According to GGA-PBEsol, neutral boron in an interstitial position in CaMn₂NAs (Cmcm, no. 63) (30 atoms per supercell, pure elements as reference) (remark: doubtful) has a formation energy of 1.84 eV.

According to SG4, neutral antisite indium on the antimony sublattice (site 2 of 4) in ordered InAs₀.₂Sb₀.₈ (Cm, no. 8) (30 atoms per supercell, pure elements as reference) (remark: doubtful: it includes the strain energy of another functional's geometry) has a formation energy of 1.37 eV.

According to GGA-PBEsol, a neutral vacant nitrogen site (site 1 of 2) in Y₄ZnN₃ (P6₃/mmc, no. 194) (48 atoms per supercell, pure elements as reference) has a formation energy of 3.82 eV.

According to MACE-MPA-0 (machine-learned potential), a neutral vacant cesium site in Cs₂KIrH₆ (Fm3̄m, no. 225) (40 atoms per supercell, pure elements as reference) has a formation energy of 1.10 eV.